CsV2F6 (Imma) by r2SCAN+U → calculated density 4.00 g/cm^3, formation energy ΔE_cp relative to the most competing phases -35 meV atom⁻¹, D(E_F) 0.18 per eV per atom
GeO2Sr (P21/m) by r²SCAN → calculated density 4.38 g/cm^3, formation energy ΔE_cp relative to the most competing phases 122 meV atom⁻¹, cohesion energy 5.12 eV/atom
Ca13La3O14 (P4mm) by r²SCAN → calculated density 4.12 g/cm^3, formation energy ΔE_cp relative to the most competing phases 35 meV atom⁻¹, cohesion energy 5.58 eV/atom, D(E_F) 0.07 per eV per atom
CuO3Si (Pnma) by r2SCAN+U+rVV10 → calculated density 4.54 g/cm^3, formation energy ΔE_cp relative to the most competing phases 77 meV atom⁻¹
Cr2RuSb6 (P21/c) by r2SCAN+rVV10 → calculated density 7.73 g/cm^3, formation energy ΔE_cp relative to the most competing phases 12 meV atom⁻¹, cohesion energy 3.59 eV/atom, D(E_F) 0.12 per eV per atom
Mn3P3Sc (P21/m) by r2SCAN+rVV10 → calculated density 4.93 g/cm^3, formation energy ΔE_cp relative to the most competing phases 51 meV atom⁻¹, cohesion energy 4.46 eV/atom, D(E_F) 0.41 per eV per atom
O6TeZn3 (C2/c) by r²SCAN → calculated density 6.15 g/cm^3, cohesion energy 3.84 eV/atom
BaLaSbO5 (P21/c) by r²SCAN → calculated density 6.49 g/cm^3, formation energy ΔE_cp relative to the most competing phases 71 meV atom⁻¹, cohesion energy 5.54 eV/atom
F4SnV (C2/m) by r2SCAN+U+rVV10 → calculated density 4.21 g/cm^3, formation energy ΔE_cp relative to the most competing phases 119 meV atom⁻¹, D(E_F) 0.21 per eV per atom
B2N5Nb12 (Cm), no spin by r²SCAN → calculated density 8.03 g/cm^3, cohesion energy 6.94 eV/atom, D(E_F) 0.378 per eV per atom
As3SrZr2 (P-3m1) by r²SCAN → calculated density 5.89 g/cm^3, cohesion energy 4.99 eV/atom, D(E_F) 0.333 per eV per atom
Bi2CrS4 (C2/m) by r2SCAN+rVV10 → calculated density 5.76 g/cm^3, formation energy ΔE_cp relative to the most competing phases 101 meV atom⁻¹, cohesion energy 3.57 eV/atom
Ta2O2N (P-6) by r²SCAN → calculated density 11.64 g/cm^3, formation energy ΔE_cp relative to the most competing phases 46 meV atom⁻¹, cohesion energy 7.52 eV/atom, D(E_F) 0.01 per eV per atom
SrHgSn (P3m1) by r2SCAN+rVV10 → calculated density 7.39 g/cm^3, cohesion energy 2.66 eV/atom, D(E_F) 0.436 per eV per atom
MnZn2Ga2P4 (Cm) by r2SCAN+rVV10 → calculated density 4.33 g/cm^3, formation energy ΔE_cp relative to the most competing phases 67 meV atom⁻¹, cohesion energy 3.37 eV/atom
WAs2 (C2/m) by r2SCAN+rVV10 → calculated density 10.96 g/cm^3, cohesion energy 4.93 eV/atom, D(E_F) 0.338 per eV per atom
GaO4Sc3 (P-3) by r²SCAN → calculated density 4.35 g/cm^3, formation energy ΔE_cp relative to the most competing phases 82 meV atom⁻¹, cohesion energy 6.50 eV/atom, D(E_F) 0.07 per eV per atom
HfN5NiY3 (R3m) by r²SCAN → calculated density 6.69 g/cm^3, formation energy ΔE_cp relative to the most competing phases 143 meV atom⁻¹, cohesion energy 6.21 eV/atom
LaY2GaO6 (Ibca) by r²SCAN → calculated density 5.47 g/cm^3, formation energy ΔE_cp relative to the most competing phases 171 meV atom⁻¹, cohesion energy 6.46 eV/atom
CeNi (Fd-3m), no spin by r²SCAN → calculated density 8.68 g/cm^3, cohesion energy 4.40 eV/atom, D(E_F) 2.306 per eV per atom
RhSbTe2S (Pnma) by vdW-DF3-opt2 → calculated density 6.98 g/cm^3, formation energy ΔE_cp relative to the most competing phases 96 meV atom⁻¹
MoO5Zn3 (Cmc21) by r²SCAN → calculated density 6.04 g/cm^3, formation energy ΔE_cp relative to the most competing phases 160 meV atom⁻¹, cohesion energy 4.34 eV/atom
Al2Cu8O7 (R-3m), no spin by r²SCAN → calculated density 5.93 g/cm^3, cohesion energy 4.68 eV/atom
Sr3BiO5 (P1) by r²SCAN → calculated density 5.66 g/cm^3, cohesion energy 4.78 eV/atom